Computed values

According to HSE06 hybrid DFT, CdInGaSe2Te2 (C2) (at 3 GPa) has a theoretical band gap of 1.89 eV.

According to GGA-PBEsol, orthorhombic BeZnTe2 (Pmn21) (+2.4% [001] uniaxial strain, lateral dimensions fixed) has a static dielectric constant of 10.3.

At the HSE06 hybrid DFT level, orthorhombic ordered Sn0.125Ge0.125Si0.75 (Pmm2) shows a volume of 22.0 Å³ per atom.

According to PET-OMat-S (machine-learned potential), hexagonal Zr3Ti3Ge2Si (P-62m) has a formation energy of -0.77 eV per atom.

According to DFT-LDA, tetragonal Sn4PbSe5 (I4/m) (under 8 GPa) has a volume of 23.3 Å³ per atom.

According to HSE06 hybrid DFT, orthorhombic NaLi2Zr3Rh3Sn3 (Imm2) (under 6 GPa) has a lattice constant a of 4.513 Å, a lattice constant b of 13.54 Å, a lattice constant c of 6.393 Å, a density of 8.295 g/cm³, a mean distance to the nearest neighbour of 2.736 Å and a shortest distance from Na to its first shell of neighbours of 2.781 Å.

According to SCAN, tetragonal SrCr2C2 (I4/mmm) has a density of states within about 0.2 eV of the Fermi level of 0.477 states/eV per atom, a spin polarisation near the Fermi level of 24.43 % and a largest spin moment on one atom of 1.946 μB.

According to DD-r²SCANH, r-boron monosulfide has a theoretical band gap of 3.18 eV. In the lab, BS (R-3m) shows an optical gap of 3.1 eV (rhombohedral (r-BS), powder, absorption onset at 400 nm, p-type, UV-vis absorption).

According to GGA-PBEsol, monoclinic Sn4ZnPbS2Te4 (Cm) (remark: doubtful) has a static dielectric constant of 57.8.

At the PET-MAD-S 1.6+D3(BJ) (machine-learned potential) level, Mg5ZnO6 (P-3m1) (at 10 GPa) shows a mean lattice thermal conductivity at 300 K of 26.93 W/(m K), a lattice thermal conductivity across the c axis at 300 K of 31.79 W/(m K), a lattice thermal conductivity along the c axis at 300 K of 17.23 W/(m K) and a mean lattice thermal conductivity at 300 K with a single isotope of each element of 29.79 W/(m K).

According to HSE12+SOC, NiSi2 (Fm-3m) has a theoretical band gap of 0.00 eV.

At the PBEsol+SOC level, trigonal ZnCd2STe2 (P3m1) (remark: without LO-TO splitting) shows a highest zone-center phonon of 273 cm⁻¹.

According to HSE06 hybrid DFT, ZnPtSb (F-43m) has a theoretical band gap of 0.00 eV.

At the r²SCAN+rVV10+SOC level, trigonal ZrPbPtS6 (P3m1) shows a hole mass (harmonic mean over directions) of 1.869 m_e.

According to LDA (VWN), monoclinic Zr3Ir6Fe2Co (C2/m) has a magnetic moment of 0.30 μB per atom.

At the GGA-PBEsol level, tetragonal Si2C3 (I-4m2) (under 5 GPa) shows a volume of 9.2 Å³ per atom.

According to HISS, trigonal LaScNi2Sn2 (P-3m1) (+1.5% shear, axes [11-20] and [0001]) has a density of states within about 0.2 eV of the Fermi level of 0.296 states/eV per atom, an energy relative to the unstrained cell of 0.719 meV/atom and a shear stress of 0.753 GPa.

According to HSE06 hybrid DFT, Cd6Si2N (Fm-3m) has a theoretical band gap of 0.00 eV.

According to PET-OMAD-S (machine-learned potential), AlB2-type NbB2 (P6/mmm) (remark: without LO-TO splitting) has a highest zone-center phonon of 764 cm⁻¹.

According to r2SCAN meta-GGA, tetragonal ZnTiN2 (zinc titanium nitride) (I-42d) has a hole mass (harmonic mean over directions) of 0.958 m_e.

According to SevenNet-l3i5 (machine-learned potential), tetragonal Pt3Zn (P4/mmm) has a formation energy of -0.28 eV per atom.

According to HSE06 hybrid DFT, monoclinic Al4N3P (Pm) (ε_biax = -1.5% in the (001) plane) has a theoretical band gap of 1.35 eV.

According to GGA-PBEsol, Sc2ZrTiCu8 (I4/mmm) has an elastic constant C13 of 100.8 GPa, an elastic constant C33 of 207.3 GPa, an elastic constant C44 of 61.73 GPa, a largest spin moment on one atom of 0.363 μB, a Poisson's ratio (Hill average) of 0.330 and a longitudinal speed of sound in a polycrystal of 5.266 km/s.

According to r2SCAN meta-GGA, tetragonal CaPdAl6 (P4/mmm) has a volume of 19.3 Å³ per atom.